Relaxed structures from a DFT study of interstitial H near the interface of amorphous HfO2 on monolayer MoS2

They can include metastable forms and reference structures, such as a clean host or a free molecule. Learned potentials proposed many of the starting structures, and made any amorphous part.

A periodic cell (H9Hf46Mo16O96S32, charge +1), relaxed in HSE06+D3(BJ):
199
Lattice="12.6898 0 0 0 10.9897 0 0 0 19.6023" pbc="T T T"
S 1.172 1.299 1.642
S 4.344 1.307 1.586
S 7.527 1.31 1.574
S 10.713 1.317 1.619
S 2.759 4.042 1.595
S 5.937 4.049 1.564
S 12.304 4.047 1.589
S 9.135 4.05 1.581
S 1.193 6.806 1.564
S 4.343 6.814 1.577
S 7.532 6.814 1.56
S 10.716 6.803 1.559
S 2.779 9.567 1.576
S 5.937 9.562 1.59
S 9.113 9.581 1.61
S 12.299 9.57 1.57
Mo 2.775 0.39 3.141
Mo 5.939 0.399 3.121
Mo 9.104 0.411 3.132
Mo 4.359 3.139 3.118
Mo 7.528 3.147 3.101
Mo 10.714 3.159 3.139
Mo 2.775 5.887 3.109
Mo 5.946 5.89 3.092
Mo 9.116 5.896 3.094
Mo 12.3 5.893 3.104
Mo 1.194 8.635 3.101
Mo 4.357 8.64 3.116
Mo 7.518 8.633 3.109
Mo 10.721 8.632 3.097
Mo 12.286 0.379 3.152
Mo 1.186 3.142 3.154
S 5.95 4.069 4.635
S 9.105 4.08 4.647
S 1.199 6.805 4.643
S 4.369 6.8 4.638
S 7.528 6.804 4.632
S 10.698 6.803 4.627
S 9.116 9.526 4.616
S 12.304 9.516 4.639
S 1.179 1.295 4.681
S 4.362 1.314 4.667
S 7.512 1.329 4.659
S 10.686 1.32 4.671
S 2.792 4.068 4.666
S 12.296 4.091 4.667
S 2.772 9.536 4.659
S 5.943 9.551 4.661
H 9.024 10.142 6.681
H 11.275 7.459 6.965
H 9.028 3.419 7.126
O 2.498 2.07 7.21
O 12.069 2.599 7.327
O 11.911 10.701 7.257
H 6.306 5.447 7.449
O 12.15 7.55 7.352
O 9.168 10.809 7.357
Hf 10.732 1.223 7.537
O 1.609 4.797 7.611
O 6.736 6.311 7.551
O 3.643 6.649 7.649
O 5.341 3.918 7.803
O 4.315 9.842 7.805
O 8.97 2.84 7.899
O 1.913 9.822 7.945
O 5.184 1.125 8.249
Hf 3.106 0.558 8.304
Hf 1.048 2.89 8.318
Hf 3.607 4.759 8.288
O 11.031 5.046 8.32
Hf 12.668 9.327 8.388
O 7.578 9.017 8.472
Hf 6.603 2.622 8.648
Hf 0.12 5.862 8.555
Hf 3.256 8.273 8.606
Hf 5.989 10.251 8.829
O 1.299 7.564 9.047
Hf 7.226 7.089 9.237
O 7.508 0.702 9.25
O 1.072 1.152 9.283
O 10.473 0.741 9.437
O 9.124 6.459 9.419
O 10.724 8.869 9.401
Hf 9.119 10.086 9.398
O 5.317 8.124 9.543
O 2.975 3.237 9.587
O 7.519 4.394 9.555
Hf 9.641 4.44 9.58
O 0.564 4.282 9.869
O 3.731 5.557 10.179
O 3.184 0.207 10.313
O 0.455 9.749 10.342
O 5.975 2.566 10.518
O 12.243 6.57 10.45
O 11.12 3.217 10.576
O 3.079 8.328 10.726
O 8.475 8.561 10.845
O 5.802 10.588 10.767
Hf 10.249 7.377 10.913
O 8.562 2.66 11.047
O 6.509 6.238 11.046
Hf 1.2 0.556 11.167
Hf 4.647 7.019 11.249
Hf 0.908 7.992 11.159
Hf 10.31 1.597 11.306
O 8.887 10.953 11.311
Hf 7.112 1.082 11.413
O 10.299 5.373 11.355
Hf 3.001 4.005 11.462
Hf 6.882 4.186 11.541
Hf 12.232 4.686 11.612
Hf 4.059 10.22 11.847
O 1.535 5.402 11.977
O 1.828 2.321 12.1
O 11.681 8.282 12.109
O 12.068 0.8 12.167
O 4.936 4.224 12.295
O 5.231 8.616 12.489
O 2.089 10.254 12.465
Hf 8.29 9.325 12.747
O 4.573 0.657 13.038
O 8.243 4.709 13.022
O 9.32 7.424 12.985
O 1.568 7.892 13.017
O 6.893 2.454 13.057
O 3.803 6.527 13.073
O 7.157 10.897 13.167
O 9.863 1.744 13.308
O 12.375 3.635 13.391
O 9.991 9.858 13.497
O 2.834 4.044 13.703
O 12.246 6.191 13.711
Hf 1.84 6.091 13.964
Hf 11.086 8.003 14.025
Hf 11.249 0.377 14.072
Hf 1.364 2.625 14.132
O 6.107 5.975 14.138
Hf 8.562 3.052 14.245
Hf 5.031 7.712 14.305
Hf 5.935 0.926 14.426
Hf 4.708 4.503 14.425
Hf 8.132 6.321 14.397
O 7.228 8.335 14.384
Hf 1.642 9.473 14.358
O 12.305 9.641 14.495
O 1.756 0.562 14.641
O 3.582 9.079 14.823
O 4.843 2.539 15.159
Hf 11.679 4.851 15.207
O 10.119 6.26 15.158
O 12.477 1.745 15.335
O 10.255 3.371 15.433
O 1.026 4.621 15.363
O 3.537 5.95 15.407
O 1.278 7.547 15.365
O 7.582 1.806 15.539
O 7.936 4.581 15.499
O 5.747 10.328 15.641
O 10.234 0.494 15.763
O 10.082 8.73 15.878
O 2.272 2.606 16.098
O 5.282 7.796 16.345
O 5.417 4.636 16.51
O 7.943 6.991 16.499
Hf 7.09 8.917 16.524
O 1.67 9.716 16.604
Hf 1.326 0.729 16.678
O 12.06 6.313 16.73
Hf 3.952 9.543 16.807
Hf 11.046 2.098 16.884
Hf 4.254 2.43 17.092
Hf 10.278 7.144 17.141
O 3.416 0.52 17.195
O 8.151 10.47 17.151
O 12.076 3.764 17.294
Hf 1.384 4.056 17.325
Hf 7.299 5.085 17.32
Hf 0.937 7.734 17.256
Hf 10.36 10.2 17.348
Hf 3.964 6.07 17.396
O 12.137 0.397 17.531
Hf 7.725 1.508 17.505
O 1.817 5.943 17.841
O 3.106 7.975 17.773
O 11.795 8.574 17.819
O 5.804 1.569 17.955
O 3.428 4.072 17.96
O 7.893 3.403 18.065
O 5.692 9.444 18.107
O 9.72 1.244 18.151
O 9.263 5.655 18.211
O 1.387 2.16 18.321
O 9.248 8.562 18.352
O 5.786 6.099 18.524
H 5.873 10.287 18.535
H 9.634 4.907 18.683
H 0.964 1.914 19.148
H 5.976 6.818 19.13
H 9.197 8.497 19.307

A periodic cell (H9Hf46Mo16O96S32, charge +1), relaxed in HSE06+D3(BJ):
199
Lattice="12.6898 0 0 0 10.9897 0 0 0 19.6023" pbc="T T T"
S 1.145 1.377 1.575
S 4.311 1.377 1.565
S 7.494 1.379 1.568
S 10.667 1.39 1.606
S 2.724 4.112 1.576
S 5.904 4.118 1.556
S 9.094 4.119 1.582
S 12.257 4.117 1.574
S 1.155 6.86 1.55
S 4.308 6.879 1.565
S 7.496 6.881 1.554
S 10.669 6.859 1.561
S 2.741 9.631 1.551
S 5.9 9.631 1.579
S 12.255 9.632 1.555
S 9.06 9.655 1.602
Mo 2.729 0.462 3.108
Mo 5.9 0.467 3.107
Mo 9.066 0.477 3.129
Mo 12.259 0.457 3.114
Mo 1.148 3.203 3.122
Mo 4.321 3.207 3.101
Mo 7.49 3.214 3.098
Mo 10.675 3.224 3.132
Mo 2.737 5.952 3.096
Mo 5.906 5.958 3.084
Mo 9.075 5.962 3.096
Mo 12.262 5.957 3.098
Mo 1.158 8.696 3.077
Mo 4.316 8.709 3.099
Mo 7.476 8.702 3.103
Mo 10.672 8.698 3.081
S 1.144 1.363 4.649
S 4.316 1.379 4.644
S 2.75 4.128 4.644
S 5.905 4.136 4.626
S 9.068 4.142 4.647
S 1.164 6.874 4.629
S 4.326 6.871 4.626
S 7.484 6.873 4.628
S 10.661 6.874 4.621
S 2.728 9.61 4.632
S 5.897 9.62 4.649
S 9.076 9.591 4.608
S 12.268 9.59 4.605
S 7.47 1.393 4.653
S 10.662 1.378 4.658
S 12.266 4.149 4.653
H 9.022 10.133 6.687
H 11.287 7.452 6.934
H 9.013 3.409 7.125
O 2.507 2.061 7.204
O 11.909 10.699 7.247
O 12.065 2.592 7.322
O 12.155 7.545 7.336
H 6.324 5.432 7.448
O 9.171 10.794 7.368
Hf 10.728 1.218 7.537
O 1.618 4.788 7.605
O 6.762 6.29 7.556
O 3.655 6.629 7.664
O 5.357 3.898 7.811
O 4.327 9.834 7.81
O 8.96 2.828 7.898
O 1.92 9.822 7.937
Hf 3.119 0.555 8.302
O 5.205 1.112 8.255
Hf 1.048 2.881 8.305
Hf 3.617 4.735 8.286
O 11.032 5.041 8.308
Hf 12.67 9.321 8.367
Hf 0.123 5.852 8.544
O 7.597 8.995 8.487
Hf 3.257 8.267 8.592
Hf 6.621 2.608 8.657
Hf 6.007 10.232 8.829
O 1.296 7.562 9.032
Hf 7.245 7.062 9.246
O 7.527 0.682 9.267
O 1.075 1.149 9.283
O 10.482 0.731 9.441
O 9.144 6.449 9.43
O 10.743 8.852 9.405
Hf 9.141 10.065 9.407
O 5.334 8.102 9.539
O 2.978 3.208 9.582
O 7.533 4.39 9.568
Hf 9.657 4.43 9.578
O 0.552 4.271 9.841
O 3.771 5.508 10.185
O 3.188 0.199 10.311
O 0.448 9.754 10.324
O 5.997 2.55 10.531
O 12.254 6.56 10.454
O 11.133 3.203 10.572
O 3.085 8.312 10.699
O 5.817 10.567 10.767
Hf 10.268 7.359 10.938
O 8.499 8.542 10.86
O 8.578 2.643 11.045
O 6.524 6.223 11.069
Hf 0.898 8.001 11.139
Hf 1.195 0.541 11.161
Hf 4.654 7.007 11.223
Hf 10.333 1.585 11.317
O 8.921 10.929 11.332
Hf 7.139 1.061 11.417
O 10.306 5.353 11.358
Hf 3.045 3.954 11.461
Hf 6.917 4.163 11.557
Hf 12.25 4.671 11.606
Hf 4.072 10.217 11.84
O 1.571 5.325 11.951
O 1.843 2.287 12.1
O 11.682 8.29 12.13
O 12.074 0.776 12.202
O 4.975 4.184 12.319
O 2.098 10.231 12.447
O 5.219 8.592 12.482
Hf 8.323 9.308 12.756
O 4.587 0.67 13.012
O 9.345 7.406 13.008
O 1.594 7.854 12.967
O 6.932 2.43 13.071
O 8.262 4.689 13.069
O 3.817 6.481 13.061
O 7.162 10.864 13.169
O 9.86 1.723 13.306
O 12.372 3.594 13.369
O 12.257 6.164 13.616
O 9.985 9.821 13.603
O 2.861 3.991 13.699
Hf 1.868 6.037 13.923
Hf 11.23 0.362 14.117
Hf 1.371 2.588 14.12
Hf 11.147 7.959 14.077
O 6.11 5.952 14.189
Hf 8.609 3.033 14.31
Hf 5.011 7.679 14.282
Hf 1.673 9.433 14.323
Hf 5.95 0.945 14.398
Hf 4.728 4.454 14.426
Hf 8.136 6.309 14.397
O 7.23 8.329 14.378
O 12.345 9.611 14.492
O 1.749 0.518 14.656
O 3.632 9.125 14.8
Hf 11.659 4.847 15.144
O 4.841 2.511 15.162
O 10.065 6.24 15.174
O 12.483 1.726 15.341
O 1.019 4.57 15.313
O 1.495 7.514 15.293
O 10.28 3.34 15.443
O 3.567 5.873 15.415
O 7.563 1.825 15.58
O 7.93 4.602 15.558
O 5.725 10.396 15.666
O 10.164 0.635 15.762
O 10.244 8.774 16.009
O 2.288 2.548 16.097
O 12.089 6.651 16.339
O 5.301 7.825 16.3
Hf 7.014 8.954 16.467
O 5.391 4.554 16.591
O 7.988 7.095 16.597
O 1.715 9.641 16.628
Hf 1.289 0.68 16.684
Hf 3.935 9.526 16.809
Hf 11.271 2.164 16.985
Hf 4.262 2.385 17.101
O 11.916 4.138 17.138
Hf 10.308 7.131 17.172
Hf 1.105 7.647 17.195
O 3.348 0.51 17.301
Hf 1.298 3.942 17.268
Hf 10.192 10.363 17.325
O 8.076 10.459 17.315
O 12.072 0.062 17.399
Hf 7.288 5.131 17.358
Hf 3.931 5.917 17.415
Hf 7.738 1.592 17.546
O 3.175 7.874 17.746
O 1.797 5.854 17.797
O 5.813 1.541 17.969
O 0.544 2.188 17.962
O 3.335 3.938 18.016
O 9.762 1.37 18.137
O 5.66 9.423 18.11
O 7.796 3.462 18.168
O 9.256 5.667 18.232
O 12.056 8.012 18.301
O 5.74 6.138 18.517
O 9.678 8.646 18.549
H 5.86 10.27 18.524
H 9.62 4.921 18.714
H 5.863 6.936 19.036
H 11.931 8.51 19.114
H 8.869 8.625 19.059

A periodic cell (H9Hf46Mo16O96S32, net moment 1 μB), relaxed in HSE06+D3(BJ):
199
Lattice="12.6898 0 0 0 10.9897 0 0 0 19.6023" pbc="T T T"
H 1.248 0.426 0.383
S 1.276 1.352 1.397
S 4.453 1.486 1.525
S 7.615 1.477 1.52
S 10.792 1.494 1.549
S 6.029 4.214 1.536
S 9.224 4.207 1.546
S 1.287 6.947 1.542
S 10.802 6.941 1.515
S 7.614 6.959 1.519
S 2.884 9.694 1.517
S 6.029 9.722 1.54
S 9.207 9.735 1.525
S 12.389 9.694 1.498
S 2.843 4.216 1.591
S 12.402 4.211 1.572
S 4.434 6.969 1.559
Mo 2.867 0.539 3.038
Mo 12.379 0.528 3.039
Mo 7.614 8.794 3.049
Mo 10.806 8.787 3.028
Mo 6.032 0.56 3.066
Mo 9.198 0.564 3.06
Mo 4.454 3.3 3.081
Mo 7.621 3.305 3.064
Mo 10.801 3.311 3.098
Mo 2.874 6.058 3.103
Mo 6.037 6.052 3.069
Mo 9.202 6.052 3.058
Mo 12.379 6.057 3.083
Mo 1.287 8.79 3.051
Mo 4.456 8.801 3.078
Mo 1.274 3.363 3.185
S 9.214 9.689 4.545
S 1.268 1.448 4.57
S 10.786 1.45 4.603
S 4.44 1.46 4.599
S 7.612 1.475 4.603
S 6.045 4.223 4.605
S 9.195 4.23 4.612
S 1.283 6.981 4.618
S 4.471 6.98 4.622
S 7.623 6.975 4.595
S 10.774 6.98 4.584
S 2.86 9.719 4.598
S 6.046 9.718 4.61
S 12.39 9.692 4.562
S 2.909 4.24 4.669
S 12.354 4.263 4.666
H 9.03 10.115 6.664
H 11.28 7.421 6.931
H 9.02 3.395 7.132
O 2.48 2.012 7.204
O 12.061 2.559 7.325
O 12.143 7.504 7.345
O 11.886 10.652 7.254
O 9.147 10.78 7.347
H 6.304 5.415 7.437
Hf 10.722 1.187 7.536
O 6.731 6.278 7.548
O 1.592 4.752 7.608
O 3.632 6.607 7.635
O 5.327 3.869 7.792
O 4.299 9.786 7.813
O 8.955 2.801 7.893
O 1.896 9.766 7.943
O 5.165 1.076 8.246
Hf 3.086 0.502 8.301
Hf 1.041 2.842 8.319
Hf 3.594 4.718 8.273
O 11.005 4.997 8.328
Hf 12.65 9.278 8.386
O 7.559 8.972 8.476
Hf 0.095 5.809 8.554
Hf 3.242 8.216 8.617
Hf 6.584 2.577 8.653
Hf 5.971 10.207 8.834
O 1.282 7.51 9.046
O 7.492 0.659 9.242
O 1.053 1.104 9.286
Hf 7.202 7.043 9.25
O 10.462 0.702 9.431
O 9.1 6.411 9.429
O 10.703 8.826 9.394
Hf 9.102 10.045 9.394
O 2.96 3.194 9.571
O 7.491 4.354 9.558
Hf 9.616 4.389 9.596
O 5.294 8.07 9.558
O 0.549 4.239 9.868
O 3.717 5.516 10.165
O 3.166 0.154 10.308
O 0.435 9.698 10.338
O 12.209 6.53 10.441
O 5.954 2.517 10.519
O 11.106 3.175 10.579
O 3.057 8.268 10.736
O 8.456 8.521 10.843
O 5.789 10.551 10.767
Hf 10.224 7.332 10.924
O 8.555 2.618 11.028
O 6.491 6.196 11.065
Hf 1.174 0.504 11.175
Hf 0.878 7.938 11.16
Hf 10.31 1.547 11.315
Hf 4.619 6.96 11.277
O 8.88 10.909 11.304
Hf 7.107 1.041 11.419
Hf 2.972 3.961 11.45
O 10.272 5.327 11.363
Hf 6.86 4.135 11.552
Hf 12.211 4.651 11.62
Hf 4.043 10.177 11.847
O 1.525 5.369 11.958
O 1.812 2.273 12.086
O 11.65 8.243 12.113
O 12.056 0.747 12.184
O 4.908 4.21 12.289
O 5.221 8.579 12.477
O 2.075 10.21 12.465
Hf 8.284 9.281 12.754
O 4.561 0.608 13.036
O 6.879 2.406 13.041
O 8.209 4.661 13.034
O 9.297 7.381 12.983
O 1.534 7.849 13.011
O 3.782 6.51 13.122
O 7.145 10.852 13.166
O 9.829 1.674 13.297
O 12.333 3.562 13.356
O 9.975 9.814 13.515
O 12.218 6.134 13.65
O 2.81 3.997 13.676
Hf 1.807 6.043 13.97
Hf 11.079 7.928 14.041
Hf 11.207 0.337 14.121
Hf 1.344 2.576 14.125
O 6.051 5.938 14.189
Hf 8.565 3.003 14.277
Hf 5.041 7.72 14.317
Hf 5.925 0.878 14.432
Hf 4.666 4.454 14.435
Hf 8.085 6.273 14.395
O 7.205 8.299 14.379
Hf 1.625 9.421 14.362
O 12.282 9.572 14.517
O 1.726 0.51 14.644
O 3.578 9.074 14.821
O 4.82 2.487 15.131
O 10.035 6.168 15.129
Hf 11.6 4.763 15.167
O 12.476 1.733 15.335
O 0.967 4.532 15.309
O 10.22 3.256 15.447
O 1.366 7.509 15.356
O 7.556 1.771 15.53
O 7.851 4.523 15.51
O 3.463 5.815 15.458
O 5.729 10.29 15.651
O 10.226 0.511 15.803
O 9.999 8.689 15.871
O 2.29 2.562 16.089
O 5.261 7.792 16.346
O 12.025 6.485 16.447
O 7.876 6.935 16.475
O 5.315 4.498 16.587
Hf 7.082 8.891 16.564
O 1.672 9.649 16.62
Hf 1.309 0.691 16.682
Hf 3.913 9.483 16.828
Hf 11.259 2.057 17.022
Hf 4.26 2.425 17.087
O 11.875 4.035 17.147
Hf 10.22 7.097 17.108
Hf 0.863 7.692 17.232
O 8.11 10.495 17.153
O 3.359 0.504 17.291
Hf 1.258 3.95 17.278
Hf 7.23 5.058 17.323
Hf 10.3 10.161 17.341
O 12.109 0.105 17.41
Hf 3.829 5.958 17.433
Hf 7.776 1.53 17.496
O 1.673 5.886 17.836
O 3.084 7.888 17.784
O 5.83 1.54 17.904
O 11.674 8.441 17.917
O 0.598 2.174 18.005
O 3.281 3.962 18.032
O 7.841 3.415 18.124
O 5.666 9.433 18.123
O 9.773 1.252 18.174
O 9.199 5.64 18.211
O 9.054 8.503 18.271
O 5.689 6.069 18.51
H 5.849 10.307 18.488
H 9.567 4.857 18.626
H 5.849 6.841 19.056
H 8.957 8.362 19.213

A periodic cell (H9Hf46Mo16O96S32, charge -1), relaxed in HSE06+D3(BJ):
199
Lattice="12.6898 0 0 0 10.9897 0 0 0 19.6023" pbc="T T T"
S 1.087 1.189 1.529
S 4.254 1.189 1.527
S 7.435 1.192 1.521
S 10.608 1.198 1.545
S 2.662 3.931 1.533
S 5.841 3.941 1.514
S 9.035 3.941 1.531
S 12.193 3.934 1.522
S 1.089 6.696 1.512
S 4.244 6.697 1.538
S 7.435 6.702 1.534
S 10.607 6.688 1.509
S 2.678 9.444 1.526
S 12.195 9.451 1.503
S 5.843 9.428 1.561
S 8.992 9.443 1.559
Mo 12.198 5.778 3.048
Mo 10.615 8.523 3.038
Mo 2.67 0.28 3.073
Mo 5.842 0.279 3.07
Mo 9.016 0.286 3.072
Mo 12.195 0.273 3.066
Mo 1.086 3.02 3.072
Mo 4.26 3.024 3.06
Mo 7.432 3.031 3.05
Mo 10.614 3.04 3.083
Mo 2.668 5.769 3.058
Mo 5.845 5.771 3.055
Mo 9.019 5.779 3.057
Mo 1.088 8.522 3.055
Mo 4.252 8.523 3.08
Mo 7.416 8.512 3.1
S 1.082 1.187 4.607
S 4.258 1.198 4.604
S 7.421 1.208 4.602
S 10.606 1.203 4.612
S 2.681 3.943 4.6
S 5.847 3.942 4.587
S 9.011 3.955 4.6
S 12.204 3.969 4.598
S 1.092 6.688 4.591
S 4.258 6.677 4.595
S 7.429 6.672 4.603
S 10.609 6.695 4.581
S 2.662 9.434 4.608
S 5.832 9.443 4.629
S 9.028 9.42 4.585
S 12.196 9.423 4.577
H 9.045 10.133 6.673
H 11.31 7.481 6.957
H 9.043 3.435 7.133
O 2.508 2.065 7.205
O 12.099 2.606 7.335
O 11.968 10.711 7.256
O 9.219 10.793 7.35
O 12.181 7.565 7.352
Hf 10.771 1.22 7.526
H 6.353 5.486 7.488
O 1.652 4.82 7.616
O 6.77 6.354 7.6
O 3.683 6.688 7.667
O 5.384 3.947 7.818
O 4.355 9.865 7.83
O 8.984 2.851 7.902
O 1.953 9.845 7.971
Hf 3.141 0.579 8.32
O 5.224 1.154 8.261
Hf 1.083 2.909 8.322
Hf 3.652 4.797 8.304
O 11.065 5.053 8.346
Hf 0.016 9.337 8.404
O 7.611 9.043 8.497
Hf 0.151 5.879 8.566
Hf 3.297 8.3 8.643
Hf 6.649 2.648 8.668
Hf 6.027 10.282 8.857
O 1.331 7.585 9.053
O 7.558 0.725 9.249
O 1.114 1.189 9.314
Hf 7.267 7.122 9.291
O 10.52 0.764 9.431
O 10.767 8.893 9.413
Hf 9.162 10.105 9.41
O 9.163 6.476 9.457
O 3.019 3.267 9.58
O 7.553 4.426 9.578
Hf 9.678 4.448 9.623
O 5.352 8.161 9.587
O 0.61 4.315 9.874
O 3.794 5.587 10.188
O 3.23 0.227 10.324
O 0.498 9.773 10.354
O 6.022 2.587 10.534
O 12.265 6.604 10.453
O 11.178 3.238 10.599
O 3.107 8.336 10.754
O 5.855 10.64 10.787
O 8.516 8.589 10.86
O 8.635 2.686 11.027
Hf 10.289 7.399 10.959
O 6.549 6.277 11.091
Hf 1.231 0.578 11.2
Hf 0.926 8.012 11.183
Hf 10.392 1.603 11.333
Hf 4.675 7.046 11.307
O 8.954 10.976 11.315
Hf 7.187 1.118 11.435
O 10.338 5.389 11.381
Hf 3.046 4.032 11.467
Hf 6.918 4.209 11.568
Hf 12.284 4.729 11.633
Hf 4.113 10.272 11.874
O 1.607 5.453 11.955
O 1.891 2.344 12.099
O 11.711 8.33 12.135
O 12.124 0.816 12.217
O 4.976 4.292 12.303
O 5.287 8.672 12.488
O 2.147 10.302 12.489
Hf 8.359 9.358 12.777
O 6.952 2.486 13.043
O 8.265 4.74 13.036
O 9.373 7.457 12.994
O 1.597 7.945 13.022
O 4.636 0.696 13.061
O 3.855 6.612 13.151
O 7.22 10.934 13.178
O 9.883 1.733 13.306
O 12.416 3.634 13.351
O 12.285 6.206 13.601
O 10.042 9.888 13.554
O 2.885 4.08 13.681
Hf 1.892 6.135 13.972
Hf 1.423 2.646 14.139
Hf 11.151 8.004 14.089
Hf 11.242 0.426 14.194
O 6.109 6.033 14.203
Hf 8.634 3.093 14.288
Hf 5.146 7.837 14.348
Hf 8.145 6.352 14.401
O 7.285 8.383 14.376
Hf 1.7 9.515 14.387
Hf 6.009 0.967 14.457
Hf 4.73 4.548 14.46
O 12.351 9.655 14.559
O 1.82 0.594 14.677
O 3.669 9.188 14.841
O 4.896 2.577 15.146
Hf 11.68 4.854 15.126
O 10.083 6.212 15.111
O 12.556 1.816 15.324
O 1.045 4.63 15.293
O 10.308 3.359 15.398
O 1.488 7.603 15.357
O 7.634 1.858 15.539
O 7.885 4.584 15.52
O 3.519 5.901 15.475
O 5.86 10.383 15.674
O 10.293 0.623 15.883
O 10.014 8.741 15.881
O 2.362 2.659 16.098
O 12.073 6.675 16.3
O 7.941 7 16.443
O 5.375 7.912 16.367
O 5.344 4.597 16.592
Hf 7.229 8.996 16.635
O 1.726 9.738 16.639
Hf 1.369 0.789 16.717
Hf 4.011 9.582 16.849
Hf 11.323 2.191 17.032
Hf 4.325 2.519 17.102
O 11.946 4.194 17.114
Hf 10.245 7.146 17.091
Hf 0.909 7.798 17.213
O 3.42 0.594 17.295
Hf 1.324 4.058 17.268
Hf 7.249 5.158 17.33
O 8.227 10.634 17.284
O 12.179 0.22 17.449
Hf 3.875 6.053 17.449
Hf 10.413 10.203 17.45
Hf 7.843 1.666 17.518
O 1.701 6.005 17.828
O 3.168 7.988 17.787
O 5.862 1.587 17.894
O 11.7 8.467 17.929
O 0.655 2.31 18.001
O 3.33 4.075 18.05
O 9.275 5.606 18.131
O 5.763 9.569 18.14
O 9.784 1.771 18.165
O 7.655 3.533 18.229
O 8.936 8.445 18.206
H 5.932 10.471 18.449
H 9.641 4.802 18.505
O 5.729 6.195 18.513
H 5.9 7 19.006
H 8.934 8.738 19.124
H 10.265 10.389 19.361
